{"formula": "rhombohedral Al2N3Ti5", "sg": "R-3m", "case": "neutral point defect Al_{N} (site 1 of 2), relative to the pure elements, supercell of 40 atoms", "xc": "r2SCAN", "formation energy [eV]": 9.0}
{"formula": "trigonal AgCuIrMg3Y3", "sg": "P3", "case": "neutral point defect Cu_{Mg}, relative to the pure elements, supercell of 27 atoms", "xc": "HSE06", "remark": "doubtful: it includes the strain energy of another functional's geometry", "formation energy [eV]": 0.3}
{"formula": "CaIr2O6", "sg": "P-31m", "xc": "HSE06", "remark": "doubtful: it includes the strain energy of another functional's geometry", "E_form [eV atom⁻¹]": -1.2}
{"formula": "Bi2Te3-type indium(III) telluride", "sg": "R-3m", "case": "point defect Re_{In}, site fraction 1/14", "xc": "HSE12s", "density of states within about 0.4 eV of the Fermi energy [states/eV per atom]": 0.217}
{"formula": "orthorhombic Cu3InO2(110) slab", "sg": "Cmce", "case": "film thickness 9.2 Å", "xc": "PBEsol", "γ_surf [J/m²]": 0.6}
{"formula": "monoclinic N2Ra", "sg": "C2/c", "xc": "HSE06", "calculated E_gap [eV]": 0.0}
{"formula": "monoclinic O6Ta2V", "sg": "C2/m", "xc": "HSE06", "maximum site-projected spin moment [Bohr magnetons]": 2.682}
{"formula": "monoclinic AlAs3In2(100) slab", "sg": "C2", "case": "film thickness 12.6 Å", "xc": "BLYP", "CBM depth below vacuum [eV]": 3.7}
{"formula": "orthorhombic CaFeOSe", "sg": "Pnma", "xc": "PBEsol+DMFT", "maximum long-time d-shell magnetic moment in the paramagnetic phase [Bohr magnetons]": 3.777, "maximum instantaneous local moment of a d shell [Bohr magnetons]": 3.809}
{"formula": "tetragonal AlGaPt2Sr", "sg": "I-4m2", "xc": "PBEsol", "mean atomic volume [Å³/atom]": 20}
{"formula": "MgPd5Al4", "sg": "P4/mmm", "case": "(110) surface, 6.4 Å film", "xc": "r2SCAN", "E_vac − E_F [eV]": 4.6}
{"formula": "PtCu", "sg": "I41/amd", "case": "(001) surface, 15.2 Å film", "xc": "TM", "E_vac − E_F [eV]": 5.4}
{"formula": "hexagonal Ga3RuSr2", "sg": "P6_3/mmc", "case": "neutral point defect V_{Sr}, simulation box of 36 atoms", "xc": "HSE06", "density of states within about 0.4 eV of the Fermi energy [states/eV per atom]": 0.449}
{"formula": "cubic thallium astatide (TlAt)", "sg": "Fm-3m", "case": "(001) surface, film thickness 7.0 Å", "xc": "HSE06", "remark": "doubtful: the k-points may have missed a band edge, or a crossing of bands", "calculated E_g^dir [eV]": 2.933}
{"formula": "orthorhombic S5SeZn6", "sg": "C222", "case": "neutral point defect Zn_{i}, relative to the pure elements, supercell of 24 atoms", "xc": "r2SCAN", "formation energy [eV]": 3.6}
{"formula": "monoclinic gallium diiodide (GaI2)", "sg": "C2", "case": "(100) surface, film thickness 8.2 Å", "xc": "r2SCAN+rVV10", "ionization energy [eV]": 6.6}
{"formula": "rhombohedral GaIn5N6", "sg": "R3", "case": "point defect O_{N} (site 4 of 4), site fraction 1/12", "xc": "r2SCAN", "ΔE_sub [eV]": -2.1}
{"formula": "cubic CoFeTaTi", "sg": "F-43m", "case": "neutral point defect Ta_{Fe}, relative to the pure elements, supercell of 32 atoms", "xc": "PBEsol", "formation energy [eV]": 1.2}
{"formula": "tetragonal CaGeMg(001) slab", "sg": "P4/nmm", "case": "film thickness 14.6 Å", "xc": "BEEF-vdW", "ionization energy [eV]": 2.4}
{"formula": "triclinic Na4NiO6Te", "sg": "P-1", "case": "neutral point defect V_{Na} (site 1 of 5), simulation box of 48 atoms", "xc": "PBEsol", "total spin magnetic moment of the cell [Bohr magnetons]": 7, "maximum site-projected spin moment [Bohr magnetons]": 1.533}
{"formula": "tetragonal Cu9PdRh2", "sg": "P4/mmm", "case": "point defect Au_{Cu} (site 3 of 4), site fraction 1/36", "xc": "PBEsol", "ΔE_sub [eV]": 0.2}
{"formula": "PbGe2Br6", "sg": "R-3m", "case": "neutral Br vacancy (site 1 of 3), 36-atom cell, from the pure elements", "xc": "LDA", "remark": "doubtful: it includes the strain energy of another functional's geometry", "formation energy [eV]": 3.4}
{"formula": "δ-Al3Pd2", "sg": "P-3m1", "case": "point defect Ca_{Pd}, site fraction 1/18", "xc": "PBEsol", "ΔE_sub [eV]": 3.7}
{"formula": "tetragonal cadmium indate (CdIn2O4)", "sg": "I4_1/amd", "case": "point defect Gd_{In}, site fraction 1/8", "xc": "PBEsol", "unit cell dimension a [Å]": 6.537, "c-axis length [Å]": 9.234, "mean distance between the dopant and its 6 nearest neighbours [Å]": 2.285, "relative change in mean atomic volume [%]": 1.656}